DFT results

We ran DFT-r2SCAN on a complex of a Mg-for-Si substitution and interstitial C (Mg_{Si}–C_{i}) in 4H-SiC in #186 (on the quasi-cubic site of Si, net spin 1 μB at charge -1 and 0 μB at charge -2) (remark: from an extrapolated curve; such barriers missed their lab check, and real ones can be far lower) and found that its classical h⁺ capture barrier (CCD curve crossing, q_initial = -2) is 2.20 eV.